amorphous InGaZnO4, Ga atom (bonded to 4 O; 3.65 Å from the defect) at an O vacancy (charge 0; the missing O was bonded to 2 In and 1 Zn; nearest metals In at 1.7 Å, In at 2.0 Å, Zn at 2.6 Å, Ga at 3.4 Å and Ga at 3.7 Å) by HSE06 on r2SCAN geometries (remark: such values missed their lab check; a learned potential made the glass) -> quadrupole interaction constant C_Q of the ⁷¹Ga nucleus 21.6 MHz